Compound, Symmetry, Theory, Remark, Result
SmPtGeBr7, P21/m, r2SCAN+rVV10, 4f moments left out, net magnetization 0.00 μ_B/atom
Cu11O8(AsO4)2, "P-1, No. 2", r2SCANh, -, formation energy -0.92 eV per atom
NbCuSiSb, "Cmcm, No. 63", r2SCAN+rVV10, -, density ρ 7.72 g cm⁻³; formation energy with respect to competing phases 50 meV atom⁻¹; crystal binding energy relative to isolated atoms 4.98 eV per atom; DOS(EF) 0.20 per eV per atom
CaCuZnMnSe4, R3m, r2SCAN, -, V/N 22.6 A^3/atom